DFT results

We ran rev-vdW-DF2 on LaPtBr (P-3m1) and found that its atomic volume is 29.8 Å³/atom.

We ran ωB97X on rubidium cadmium chloride (P6_3/mmc) (biaxially strained by -1.5% in the (10-10) plane) and found that its calculated min. direct gap is 9.697 eV.

We ran r²SCAN on CoNiCuSn2 (P3m1) (biaxially strained by -1% in the (11-20) plane) and found that its calculated electronic band gap is 0.00 eV.

We ran HSE on CdAlSbTe (R3m) and found that its calculated electronic band gap is 1.67 eV.

When Ga4BNP4 (R3m) is calculated with HISS, the atomic volume is 16.4 Å³/atom.

We ran PET-OMat-S+D3(BJ) (machine-learned potential) on MgTiRhIn (F-43m) and found that its minimum optical phonon frequency ω_min at the Γ point (imaginary modes negative) is 162.7 cm-1, its average lattice thermal conductivity at 300 K is 5.499 W/mK and its directionally averaged lattice thermal conductivity at 300 K without isotope scattering is 5.544 W/mK.

When CaIrP (P-6m2) is calculated with GGA-PBEsol, the near-Fermi-level density of states (DOS, window half-width ≈ 0.2 eV) is 0.654 states/eV per atom, the ⟨vF⟩ is 5.145 10⁵ m/s, the Drude plasma energy ħω_p averaged over directions is 5.891 eV, the free-carrier plasma energy in the ab plane is 7.002 eV, the c-axis Drude plasma frequency is 2.458 eV and the direction-averaged resistivity scaling figure of merit (ρ0λ) is 10.28 10⁻¹⁶ Ω m².

When Cd3ZnSe4 (P-4m2) is calculated with Stillinger-Weber (force field), the bulk modulus B0 is 56 GPa.

We ran r²SCAN+SOC on Hf2CN4 (P-3m1) and found that its atomic volume is 12.3 Å³/atom.

We ran GGA-PBEsol on MgZrFe4 (F-43m) and found that its atomic volume is 13.2 Å³/atom.

When Mg6Pd2Zn (P-3m1) is calculated with HSE, the heat of formation is -0.41 eV/atom.

When K2CdThTeS3 (Pm) is calculated with PET-MAD-S 1.6+D3(BJ) (machine-learned potential), the bulk modulus B0 is 35 GPa.

We ran MACE-MPA-0 (machine-learned potential) on LaEr2In (P4/mmm) and found that its atomic volume is 29.9 Å³/atom.

We ran rVV10 on ZrSnSeTe3 (P3m1) and found that its elastic modulus C33 is 34.13 GPa, its elastic modulus C44 is 1.22 GPa and its VRH Poisson's ratio is 0.426.

When CaTaO3 (P4/mbm) is calculated with GGA-PBEsol, the bulk modulus B0 is 182 GPa.

We ran HSE on KLiCu2Br4 (I222) (+0.5% strain applied along the [010] axis) and found that its cell parameter a is 6.818 Å, its b-axis lattice constant is 8.092 Å, its lattice parameter c is 8.563 Å, its theoretical density is 3.464 g/cc, its ⟨dNN⟩ is 2.471 Å and its distance from copper to the closest atom in its first coordination shell is 2.282 Å.

When ZrAgZn2 (Fm-3m) is calculated with mBEEF, the heat of formation is -0.21 eV/atom.

We ran OFR2 on CdAg2ZrS4 (I-4) and found that its reciprocal of the direction-averaged inverse hole effective mass is 1.102 m_0.

When SnCd4Se5 (I-4) is calculated with HSE, the minimum optical phonon frequency ω_min at the Γ point (imaginary modes negative) is 41.34 cm-1.

We ran GGA-PBEsol on 4H-ZnS (P63mc) (at 5 GPa) and found that its minimum optical phonon frequency ω_min at the Γ point (imaginary modes negative) is 46.12 cm-1, its average lattice thermal conductivity at 300 K is 33.72 W/mK, its lattice thermal conductivity κ⊥ (normal to c) at 300 K is 34.54 W/mK, its c-axis lattice thermal conductivity at 300 K is 32.08 W/mK and its directionally averaged lattice thermal conductivity at 300 K without isotope scattering is 38.77 W/mK. Experiment gives ZnS (F-43m) at ambient pressure a thermal conductivity of 27 W/(m K) (m-ZnS grade). Experiment gives ZnS (phase not stated) at ambient pressure a thermal conductivity of 27 W/(m K) (polycrystal, CVD, multispectral grade). Experiment gives ZnS (wurtzite, P63mc) at ambient pressure a thermal conductivity of 27 W/(m K) (in the basal plane).

When YZnNS (R-3m) is calculated with PET-OMAD-S+D3(BJ) (machine-learned potential), the atomic volume is 16.2 Å³/atom.

When Y4Ga2N (I4/mmm) is calculated with LDA, the atomic volume is 21.8 Å³/atom.

When HfZrSi2O8 (I-4) (biaxially strained by +2.4% in the (001) plane) is calculated with r²SCAN, the εzz (z normal to the (001) plane) is -2.088 %.

When B19 NbPt (uniaxial strain ∥ [001]: +1.6%, transverse dimensions constant) is calculated with r²SCAN, the minimum optical phonon frequency ω_min at the Γ point (imaginary modes negative) is 82.62 cm-1.